Computed values

Ge₂Si (Pmm2), neutral Si_Ge (site 8 of 8), 48-atom host supercell by HSE06 -> computed maximum gap around the Fermi energy 0.876 eV, computed HOMO-LUMO gap 0.876 eV
Sn₈Pb₂Se₅Te₅ (P1), Sb_Te (site 2 of 5), substituted fraction x = 1/10 by HSE06 -> computed HOMO-LUMO gap 0.000 eV
AuCuAg₄N₂Te₈ (P4̄) by LDA -> ΔEf 0.30 eV per atom
AgLa₂Si₃ (Fmmm), Ba_La (next to 4 Ag and 8 Si), substituted fraction x = 1/8 by HSE06 -> average DOS within approximately ±0.4 eV of the Fermi level 0.351 states/eV per atom
Hg3STe2 (Imm2), (100) surface, 4.5 Å film by HSE06 -> E_vac − E_CBM 3.64 eV
SnCa₆GeO₂ (Pmma) by PBEsol -> ΔEf -1.65 eV per atom
NiCu₄Si₂S₇ (P1), Cd_Cu (site 2 of 2), substituted fraction x = 1/8 by PBEsol+DMFT -> largest long-lived d-shell local moment in the paramagnetic state 0.804 Bohr magnetons, highest instantaneous on-site magnetic moment of the d electrons 1.050 Bohr magnetons
magnesium carbodiimide (MgCN₂) (P6₃/mmc), B_C, with 5.56% boron by LDA -> computed maximum gap around the Fermi energy 3.533 eV, computed HOMO-LUMO gap 0.000 eV
Hf2Ni2Sn (P42/mnm), (100) surface, 14.0 Å film by r2SCAN -> average DOS within approximately ±0.4 eV of the Fermi level 0.557 states/eV per atom
BiMnAsO₅ (P1̄), Ni_Mn, substituted fraction x = 1/4 by r2SCAN -> computed maximum gap around the Fermi energy 1.831 eV, computed HOMO-LUMO gap 1.831 eV
ZnBeTe₂ (Cm), (010) surface plane, thickness t = 6.2 Å by HISS -> E_vac − E_CBM 3.68 eV
YRhZn (P-62m), (10-10) surface, 12.2 Å film by HSE06 -> electron work function 3.04 eV
Ga2GeO5 (Pnnm), S substituting for O (site 2 of 4), 1 in 20 by B3LYP -> computed maximum gap around the Fermi energy 3.982 eV, computed HOMO-LUMO gap 3.982 eV
AlZnAg₂F₇ weberite, Hg_Ag (8-fold site), substituted fraction x = 1/8 by r²SCAN+D3(BJ)-ATM -> computed maximum gap around the Fermi energy 1.132 eV, computed HOMO-LUMO gap 0.260 eV
Co₈Ir₄AlTaTi₂ (Fmm2) by MACE-MPA-0 (machine-learned potential) -> bulk modulus B 235 GPa
AlCuGe (F4̄3m), (110) surface plane, thickness t = 10.1 Å by HSE06 -> computed Eg 0.00 eV